Simulation summary

At the r²SCAN+rVV10 level, (benzene)(1,3-cyclohexadiene)ruthenium adsorbed on a full inhibitor layer of acetic acid (bound by AcOH + OH* → C2H3O2* + H2O; 0.7 per nm²) on methylated amorphous SiO2 as a model for SiOCH, with 2.8 Si–CH3 nm⁻² and 1.4 OH nm⁻² (surface cell area 1.45 nm²) (remark: not checked against measurements; one patch of a glass that a learned potential made; the slab may have a lower form) shows a molecular adsorption energy (negative if bound) of -0.60 eV.